Simulation summary

Crystal; Space group; Functional; Average imaginary part of the interband relative permittivity (800–2500 nm)
Hf₆RuIr₅; P2/m; r²SCAN; 36